Q: What does PBEsol on r2SCAN geometries give for a platinum dopant on a carbon site in hexagonal molybdenum monocarbide (P-6m2) (remark: not checked against measurements)?
A: The heat of solution of platinum (references: bulk Pt, diamond-phase carbon) is 7.09 eV.

Q: What does r2SCAN meta-GGA give for cubic niobium nitride (Fm-3m) (relaxed [111] tensile loading at a fixed hydrostatic pressure of 4 GPa, with the pressurized crystal as the stress and strain reference) (remark: in r2SCAN the structure is unstable, or nearly so, even before it's strained)?
A: The length of the most stretched Nb–N bond at 12.5% tensile strain is 2.227 Å, the length of the most stretched Nb–N bond at 15% tensile strain is 2.237 Å, the length of the most stretched Nb–N bond at 17.5% tensile strain is 2.250 Å, the length of the most stretched Nb–N bond at 20% tensile strain is 2.264 Å, the length of the most stretched Nb–N bond at 22.5% tensile strain is 2.279 Å and the length of the most stretched Nb–N bond at 25% tensile strain is 2.296 Å.